DFT results

When the gas-phase dissociative ionization e⁻ + Al(allyl)3 → Al(allyl)2 + allyl⁺ + 2 e⁻ is calculated with PBE0-D3(BJ)//ωB97X-D3(BJ) (remark: not checked against measurements), the thermochemical threshold energy at 0 K is 10.71 eV. We ran harmonic transition-state theory on r²SCAN+rVV10//rev-vdW-DF2 on SiF4(a) → SiF3(a) + F(a) on the Mo(110) surface with a preadsorbed silicon density of 14.3 atoms/nm² (1.12 nm² cell) (remark: the same calculation in rev-vdW-DF2 missed its lab check on clean surfaces' barriers) and found that its log10 of the forward rate constant in s⁻¹ (200 °C) is 1.2, its log10 of the forward rate constant in s⁻¹ (300 °C) is 3.0, its log10 of the forward rate constant in s⁻¹ (400 °C) is 4.3, its log10 of the backward rate constant in s⁻¹ (300 °C, per site at unit coverages) is 0.5 and its log10 of the reaction probability per collision from the gas (300 °C) is -9.8. When free-standing α-Al2O3 in the corundum structure (R-3c, (01-12) slab, thickness = 8 cation layers) (indexed on a 4.8 × 4.8 × 13.0 Å cell, with 1 × (O replaced by 2 F) on each face per 24 Å² cell) is calculated with r²SCAN+rVV10 (remark: not checked against measurements), the surface stress along the cell's 4.75 Å edge (positive if tensile) is 1.37 N/m, the surface stress perpendicular to the cell's 4.75 Å edge (positive if tensile) is 2.24 N/m and the magnitude of the shear surface stress along the cell's 4.75 Å edge is 0.01 N/m. We ran r²SCAN+rVV10 on the reaction Si-C + H2O → Si-OH + H-C of one molecule with one Si-C bond in OSG network (SiCOH) of composition Si32C16O48H32 whose bridging units are 25% CH2 (at one 1.87 Å bond picked as typical, with the attacked Si bonded to 2 O and 2 C, and the leaving C to 2 H and 2 Si at angles of 108°, 108° and 120° to the bond, in the product) (remark: the glass is a bond-switching model) and found that its Bader charge of the attacked Si is 3.14 e, its Bader charge of the leaving C is -0.68 e, its Bader charge of the molecule's O is -1.42 e and its Bader charge of the transferred H is -0.05 e. We ran PBE0-D3(BJ) on gaseous Ti(SiH3)(NMe2)3 and found that its dipole moment is 3.79 D, its HOMO energy is -6.25 eV, its calculated HOMO-LUMO gap is 5.43 eV, its zero-point energy is 707.0 kJ/mol, its standard entropy at 298 K is 568 J/(mol K) and its harmonic wavenumber of the strongest infrared band is 2984 cm-1. We ran PBEsol (partly with r²SCAN force constants) + T-matrix and Boltzmann transport on In on Al's site in AlSb (F-43m) (neutral, 1e20 defects/cm³) (remark: the same calculation in r2SCAN missed its lab check) and found that its reduction of the lattice thermal conductivity at 300 K is 42 % and its added thermal resistivity at 300 K is 18 m K/kW. When a freestanding [111]-oriented nanowire, 1.06 nm in diameter, of CoAl (cobalt monoaluminide) (Pm-3m) (38 atoms per repeat, as Al19Co19) is calculated with PBEsol (remark: this method missed its lab check on elements' work functions), the work function is 4.71 eV. When the gas-phase reaction SiCl2(AsH3) → SiCl2 + AsH3 is calculated with ωB97M(2)//PBE0-D3(BJ) (remark: not checked against measurements), the bond dissociation enthalpy at 298 K is 18.3 kJ/mol. When a pair of neutral S and Cd atoms in vacuum (lowest electronic state found, relative to the separate atoms) is calculated with scalar-relativistic LDA (remark: not checked against measurements), the interaction energy (0.25 Å apart) is 8173.9 eV, the interaction energy (0.3 Å apart) is 5442.3 eV, the interaction energy (0.35 Å apart) is 3764.1 eV, the interaction energy (0.4 Å apart) is 2633.6 eV, the interaction energy (0.45 Å apart) is 1892.0 eV and the interaction energy (0.5 Å apart) is 1396.1 eV. When interstitial Cr in α-quartz SiO2 (P3221) (in the lowest form on its migration path) is calculated with r2SCAN (remark: a rival form or path lies close; the supercell may bias an open shell's anisotropy; not checked against measurements), the lowest principal value of the elastic dipole (positive if it expands the crystal) (charge 0) is 0.1 eV, the middle principal value of the elastic dipole (positive if it expands the crystal) (charge 0) is 2.6 eV and the highest principal value of the elastic dipole (positive if it expands the crystal) (charge 0) is 17.7 eV. When the aqueous cleavage of the Ge-H bond of GeH(GeH3)2-H (a cluster model of germanium) by water (helped by F⁻) (3 further explicit waters, etchant at 1 mol/L, direct path with no adduct) is calculated with ωB97M-V/SMD//B3LYP-D4 (remark: this method missed its lab check), the Gibbs energy of the reactant complex relative to the separated reactants (25 °C) is 25.7 kJ/mol, the Gibbs energy of the transition state relative to the separated reactants (Ge-O forms, Ge-H breaks and H transfer, 25 °C) is 160.8 kJ/mol and the Gibbs energy of the product complex relative to the separated reactants (25 °C) is 30.0 kJ/mol. We ran RPBE on rescaled rev-vdW-DF2 geometries on C in place of one Si atom in the top plane of the Si/Ti-terminated Ti5Si3(0001) surface (remark: the same calculation in rev-vdW-DF2 missed its lab check on pure metals) and found that its substitution energy (C taken from gaseous CH4 minus 2 H2, Si returned to solid Si) is 2.08 eV and its segregation energy (from the like site 5.1 Å deep, negative if this site is favored) is -1.35 eV. We ran B2GP-PLYP-D3(BJ)//ωB97X-D3(BJ) on dissociative electron attachment to gas-phase GeOI yielding I⁻ and GeO (remark: not checked against measurements) and found that its thermochemical threshold energy at 0 K is -2.73 eV. We ran PBEsol on r²SCAN+rVV10 geometries on TiO2 in the rutile structure with Dy on 2 of the Ti sites and 1 O site left vacant in 8 formula units (lowest arrangement found, stress-free, space group Imm2, the ideal rutile cell's axes a ≤ b) (remark: this method missed its lab check) and found that its optical permittivity along a is 5.36, its optical permittivity along b is 5.36 and its optical permittivity along c is 5.93. When gaseous BiCl2⁻ (triplet, anion of: bismuth dichloride) is calculated with ωB97X-D3(BJ), the harmonic wavenumber (mode 1 of 4 in ascending order) is 43 cm-1, the harmonic wavenumber (mode 2 of 4 in ascending order) is 45 cm-1, the harmonic wavenumber (mode 3 of 4 in ascending order) is 194 cm-1 and the harmonic wavenumber (mode 4 of 4 in ascending order) is 238 cm-1. We ran PBEsol on r²SCAN geometries on Si on the Al site in RuAl (ruthenium monoaluminide) (Pm-3m) (remark: not checked against measurements) and found that its solution energy (against bulk Si and bulk Al) is -0.63 eV.